{"formula": "α-tin monosulfide", "case": "(110) facet, 7.6 Å slab", "xc": "rev-vdW-DF2", "electron affinity (EA) [eV]": 4.26, "experimental value": "SnS (Pnma): electron affinity = 3.65 eV (single crystal, 300 K, XPS and IPES)"}
{"formula": "SnSSe", "sg": "P3m1", "case": "two-dimensional (2D) nanosheet, 5 monolayers", "xc": "optB88-vdW", "remark": "doubtful", "electron affinity (EA) [eV]": 5.87}
{"formula": "Hf3S4Se2", "sg": "C2/m", "case": "two-dimensional (2D) nanosheet, 2 monolayers", "xc": "PBE+D3(BJ)", "electron affinity (EA) [eV]": 5.12}
{"formula": "CuPt-ordered Ga2PAs", "sg": "R3m", "case": "(11-20) surface, 5.9 Å film", "xc": "DFT-PBEsol", "electron affinity (EA) [eV]": 4.98}
{"formula": "TiSSe", "sg": "R3m", "case": "sheet, 5 layers", "xc": "DFT (LDA)", "remark": "doubtful", "electron affinity (EA) [eV]": 5.94}
{"formula": "Cd2In2O5", "sg": "P-3m1", "case": "sheet, 1 layer", "xc": "vdW-DF-cx", "electron affinity (EA) [eV]": 6.96}
{"formula": "ZnCdSSe", "sg": "R3m", "case": "(11-20) facet, 8.2 Å slab", "xc": "DFT-PBE", "electron affinity (EA) [eV]": 4.15}
{"formula": "ZnAsS", "sg": "Pnma", "case": "(010) facet, 7.4 Å slab", "xc": "DFT (LDA)", "electron affinity (EA) [eV]": 4.46}
{"formula": "GaInO3", "sg": "R-3", "case": "(10-11) facet, 8.6 Å slab", "xc": "HSE06@PBE", "electron affinity (EA) [eV]": 5.03}
{"formula": "Ba2ZnO3", "sg": "C2/c", "case": "(001) surface, 12.4 Å film", "xc": "revTPSS", "electron affinity (EA) [eV]": 1.48}
{"formula": "cadmium tin phosphide", "sg": "P3m1", "case": "(11-20) facet, 8.3 Å slab", "xc": "DFT-PBEsol", "electron affinity (EA) [eV]": 4.49, "experimental value": "CdSnP2 (chalcopyrite, I-42d): electron affinity = 4.41 eV"}
{"formula": "zincblende SiGe", "case": "(110) facet, H-passivated thin film, t = 7.8 Å", "xc": "DFT-r2SCAN", "electron affinity (EA) [eV]": 3.22}